DFT results

Crystal	Space group	Case	Method	Remark	S (300 K, doping 1e+18 cm⁻³) [uV/K]	S (300 K, doping 1e+19 cm⁻³) [uV/K]	S (300 K, doping 1e+20 cm⁻³) [uV/K]	S (300 K, doping 1e+21 cm⁻³) [uV/K]
CaSeO3	P21/c	electrons	r²SCAN+SOC	-	-598	-400	-206	-69
Be1 Se1	P42/mnm	electron transport	HSE06+SOC	-	-448	-254	-92	-30
BaMgO2	P4/nmm	holes	r²SCAN+SOC	-	776	577	379	181
V3Zn2N	P4132	electrons	r²SCAN+SOC	The undoped crystal's own electrons and holes change the coefficient by 10 μV/K or more up to 10²¹ per cm³ at 300 K, up to 10²¹ at 600 K and up to 10²¹ at 900 K, and the second set's often at heavier doping and lower temperature too. Those values, of which some even have their sign reversed, hang on the overlap, and on giving electrons and holes the same relaxation time. r2SCAN can close a real gap. HSE06 gives these bands no gap	-37	-37	-39	-40